Simulation summary

LiCrV₂O₆ [C2/c] by GGA-PBE => formation energy per atom -2.20 eV atom⁻¹